Computed values

ωB97X-D3(BJ) predicts that the transition state for the abstraction channel leading to MoO2Cl + GeH3Cl in the gas-phase reaction of MoO2Cl2 with GeH3 (via the spin-doublet route) has a r(Mo–Cl) for the bond being broken of 2.40 Å, a Mayer bond order for the Mo-Cl bond being cleaved of 0.71, a r(Ge–Cl) for the bond being formed of 2.51 Å and a Mayer bond order of the incipient Ge···Cl bond of 0.41.